Within ωB97X-D3(BJ), gaseous SiF3(SMe) (name: trifluoro(methanethiolato)silane) is found to have a center–ligand internuclear distance R(Si–F) of 1.578 Å, a R_Si–S of 2.075 Å, a smallest ∠(F–Si–F) of 105 deg, a maximum F–Si–F valence angle of 109 deg, a min ∠F-Si-S of 109 deg and a maximum F-Si-S angle of 113 deg.

the gas-phase transition state leading from HF and cyclic CH2SiH2CH2SiH2 to CH3SiH2CH2SiH2F (singlet path; second reactant: a molecular model of a carbosilane ring of two Si; surface modeled: a low-k organosilicate) was studied in ωB97X-D3(BJ), where its r_Si–F (forming bond) equals 2.00 Å and its Mayer bond index for the forming Si-F bond equals 0.47.

gaseous SiFBr2I (name: dibromofluoroiodosilane) was studied in ωB97X-D3(BJ), where its R_Si–F equals 1.585 Å, its center–ligand internuclear distance R(Si–Br) equals 2.178 Å, its R_Si–I equals 2.383 Å, its Br–Si–Br angle equals 110 deg, its Br-Si-F bond angle equals 108 deg and its Br-Si-I bond angle equals 111 deg.

Within B3LYP-D4/C-PCM, solution-phase SiH2(SiH3)-F (in H2O) (before any attack on the bond shown by the dash) is found to have a Si–F distance to the leaving group of 1.640 Å.

Within ωB97X-D3(BJ), gaseous SiF2(NCO)⁻ (singlet, anion of: difluoro(isocyanato)silicon) is found to have a center–ligand internuclear distance R(Si–F) of 1.667 Å, a R_Si–N of 1.855 Å, a F–Si–F angle of 97 deg and a F-Si-N bond angle of 95 deg.

the second transition state in the aqueous cleavage of the Si-F bond of Si(OSiH3)(OH)2-F (a cluster model of fluorinated SiO2) by acid hydrolysis with H3O⁺ (3 further explicit waters, etchant at 1 mol/L, associative path; at this point: H transfer) was studied in B3LYP-D4/C-PCM, where its Si–F distance to the leaving group equals 1.719 Å and its imaginary-mode frequency ν_i (magnitude) equals 408 1/cm.

Within B3LYP-D4/C-PCM, the first transition state in the aqueous cleavage of the Si-F bond of Si(OSiH3)3-F (a cluster model of fluorinated SiO2) by HO2⁻ (keeping its O-O bond) (3 further explicit waters, etchant at 1 mol/L, associative path; at this point: Si-O forms) (remark: the vibrations don't confirm a saddle) is found to have a Si–F distance to the leaving group of 1.629 Å, an imaginary-mode frequency ν_i (magnitude) of 27 1/cm, a length of the partially formed Si-O bond of 2.625 Å and a ∠(incoming group···central atom–leaving group) of 178 deg.

Within ωB97X-D3(BJ), the transition state of the gas-phase ligand exchange NbF5 + SiH(CH3)3 → NbHF4 + SiF(CH3)3 (singlet path) is found to have a r_Si–F (forming bond) of 1.94 Å and a Mayer bond index for the forming Si-F bond of 0.46.